Computed values

formula; case; functional; remark; result
amorphous ternary oxide containing indium and gallium in a mole ratio of 1 to 1; "O vacancy with one H 3.2 Å away (charge 0; as H on metal; the missing O was bonded to 1 In and 2 Ga; the metals nearest to the vacant site are In at 1.6 Å, Ga at 2.0 Å, Ga at 2.7 Å, Ga at 3.5 Å and In at 3.7 Å)"; r2SCAN meta-GGA; "not checked against measurements; a learned potential made the glass; this form is never the stable one in HSE06"; "rms EPR linewidth ΔB_rms (whole pattern, In, Ga and H hyperfine structure) 500.7 mT; standard deviation of the full EPR spectrum due to In, Ga and H hyperfine splittings excluding the largest-contributing nucleus 10.4 mT; participation ratio (PR) of the spin density as a fraction of a roughly 180-atom cell 0.029"
a-InGaZnO4; "O vacancy with one H 3.5 Å away (charge 0; as H on metal; the missing O was bonded to 1 In, 1 Ga and 2 Zn; the metals nearest to the vacant site are Zn at 1.6 Å, Ga at 2.1 Å, Zn at 2.2 Å, Zn at 2.2 Å and Zn at 3.6 Å)"; HSE06 on r2SCAN geometries; "not checked against measurements; a learned potential made the glass; this form is never the stable one in HSE06"; "rms EPR linewidth ΔB_rms (whole pattern, In, Ga and H hyperfine structure) 10.2 mT; standard deviation of the full EPR spectrum due to In, Ga and H hyperfine splittings excluding the largest-contributing nucleus 5.3 mT; participation ratio (PR) of the spin density as a fraction of a roughly 170-atom cell 0.077"
amorphous ternary oxide containing indium and gallium in a mole ratio of 1 to 2; "O vacancy (charge +1; the missing O was bonded to 3 Ga; nearest metals Ga at 1.6 Å, Ga at 1.8 Å, Ga at 2.1 Å, In at 3.1 Å and Ga at 3.6 Å)"; LAK on r2SCAN geometries; "not checked against measurements; a learned potential made the glass; it may ionize in a larger cell; this form is never the stable one in HSE06"; "rms EPR linewidth ΔB_rms (whole pattern, In, Ga and H hyperfine structure) 48.5 mT; standard deviation of the full EPR spectrum due to In, Ga and H hyperfine splittings excluding the largest-contributing nucleus 36.8 mT; participation ratio (PR) of the spin density as a fraction of a roughly 180-atom cell 0.060"
amorphous multicomponent oxide with In, Ga and Zn cations in a mole ratio of 1:2:1; "O vacancy holding one H (charge 0; as H on metal; the missing O was bonded to 1 In and 2 Ga; nearest metals Ga at 1.8 Å, Ga at 2.3 Å, Ga at 3.1 Å, In at 3.4 Å and Ga at 3.5 Å)"; r2SCAN meta-GGA; "not checked against measurements; a learned potential made the glass; this form is never the stable one in HSE06"; "rms EPR linewidth ΔB_rms (whole pattern, In, Ga and H hyperfine structure) 161.3 mT; standard deviation of the full EPR spectrum due to In, Ga and H hyperfine splittings excluding the largest-contributing nucleus 6.0 mT; participation ratio (PR) of the spin density as a fraction of a roughly 170-atom cell 0.017"
amorphous ternary oxide containing gallium and zinc in a mole ratio of 1 to 1; "O vacancy with one H 3.2 Å away (charge 0; as H on metal; the missing O was bonded to 2 Ga and 1 Zn; the metals nearest to the vacant site are Ga at 1.6 Å, Zn at 1.7 Å, Zn at 2.6 Å, Ga at 3.1 Å and Ga at 3.2 Å)"; r2SCAN meta-GGA; "not checked against measurements; a learned potential made the glass; this form is never the stable one in HSE06"; "rms EPR linewidth ΔB_rms (whole pattern, In, Ga and H hyperfine structure) 77.9 mT; standard deviation of the full EPR spectrum due to In, Ga and H hyperfine splittings excluding the largest-contributing nucleus 2.2 mT; participation ratio (PR) of the spin density as a fraction of a roughly 160-atom cell 0.037"
amorphous ternary oxide containing gallium and zinc in a mole ratio of 1 to 2; "O vacancy holding one H (charge 0; as H on metal; the missing O was bonded to 1 Ga and 2 Zn; nearest metals Zn at 1.7 Å, Ga at 1.9 Å, Zn at 2.3 Å, Zn at 3.2 Å and Zn at 3.4 Å)"; LAK on r2SCAN geometries; "not checked against measurements; a learned potential made the glass; it may ionize in a larger cell; this form is never the stable one in HSE06"; "rms EPR linewidth ΔB_rms (whole pattern, In, Ga and H hyperfine structure) 83.8 mT; standard deviation of the full EPR spectrum due to In, Ga and H hyperfine splittings excluding the largest-contributing nucleus 3.0 mT; participation ratio (PR) of the spin density as a fraction of a roughly 160-atom cell 0.039"
amorphous multicomponent oxide with In, Ga and Zn cations in a mole ratio of 2:3:1; "O vacancy with one H 6.0 Å away (charge 0; as H on metal; the missing O was bonded to 1 In and 2 Ga; the metals nearest to the vacant site are In at 2.0 Å, Zn at 2.2 Å, Ga at 2.5 Å, Ga at 3.0 Å and In at 3.1 Å)"; LAK on r2SCAN geometries; "not checked against measurements; a learned potential made the glass; this form is never the stable one in HSE06"; "rms EPR linewidth ΔB_rms (whole pattern, In, Ga and H hyperfine structure) 453.6 mT; standard deviation of the full EPR spectrum due to In, Ga and H hyperfine splittings excluding the largest-contributing nucleus 21.8 mT; participation ratio (PR) of the spin density as a fraction of a roughly 170-atom cell 0.038"
amorphous multicomponent oxide with In, Ga and Zn cations in a mole ratio of 2:1:1; "O vacancy holding one H (charge 0; with one electron trapped on metals)"; LAK on r2SCAN geometries; "not checked against measurements; a learned potential made the glass; such forms are almost never the stable ones; some sites may ionize in a larger cell; some sites ionize in HSE06; some sites have a separate and much higher structure than the next lower charge's"; "square root of the second central moment of the full In, Ga and H EPR hyperfine pattern (mean over 12 sites) 272.0 mT; standard deviation σ of the entire electron paramagnetic resonance spectrum due to indium, gallium and hydrogen hyperfine splittings, smallest of 12 sites 42.6 mT; SD of the complete ESR hyperfine pattern from In, Ga and H (maximum of 12 sites) 787.5 mT; site-to-site variability (1σ) of the overall EPR envelope width, taken as a standard deviation, from In, Ga and H hyperfine structure (12 sites) 221.4 mT"
amorphous multicomponent oxide with In, Ga and Zn cations in a mole ratio of 5:1:6; "O vacancy holding one H (charge 0; as H on metal; the missing O was bonded to 2 In and 2 Zn; nearest metals Zn at 1.9 Å, In at 2.0 Å, In at 2.0 Å, Zn at 2.3 Å and Zn at 3.1 Å)"; r2SCAN meta-GGA; "not checked against measurements; a learned potential made the glass; it may ionize in a larger cell; this form is never the stable one in HSE06"; "rms EPR linewidth ΔB_rms (whole pattern, In, Ga and H hyperfine structure) 254.0 mT; standard deviation of the full EPR spectrum due to In, Ga and H hyperfine splittings excluding the largest-contributing nucleus 36.6 mT; participation ratio (PR) of the spin density as a fraction of a roughly 160-atom cell 0.068"
amorphous ternary oxide containing gallium and zinc in a mole ratio of 5 to 1; "O vacancy holding one H (charge 0; as H on metal; the missing O was bonded to 2 Ga and 1 Zn; nearest metals Ga at 1.8 Å, Zn at 2.0 Å, Ga at 2.2 Å, Ga at 2.6 Å and Ga at 2.8 Å)"; LAK on r2SCAN geometries; "not checked against measurements; a learned potential made the glass; it may ionize in a larger cell; this form is never the stable one in HSE06"; "rms EPR linewidth ΔB_rms (whole pattern, In, Ga and H hyperfine structure) 73.7 mT; standard deviation of the full EPR spectrum due to In, Ga and H hyperfine splittings excluding the largest-contributing nucleus 17.5 mT; participation ratio (PR) of the spin density as a fraction of a roughly 170-atom cell 0.042"
amorphous In-Ga oxide (In:Ga = 2:1); "O vacancy holding one H (charge 0; with one electron trapped on metals)"; r2SCAN meta-GGA; "not checked against measurements; a learned potential made the glass; such forms are almost never the stable ones; most sites may ionize in a larger cell; some sites aren't minima in HSE06; some sites have a separate and much higher structure than the next lower charge's"; "square root of the second central moment of the full In, Ga and H EPR hyperfine pattern (mean over 6 sites) 373.7 mT; standard deviation σ of the entire electron paramagnetic resonance spectrum due to indium, gallium and hydrogen hyperfine splittings, smallest of 6 sites 93.2 mT; SD of the complete ESR hyperfine pattern from In, Ga and H (maximum of 6 sites) 552.2 mT; site-to-site variability (1σ) of the overall EPR envelope width, taken as a standard deviation, from In, Ga and H hyperfine structure (6 sites) 162.9 mT"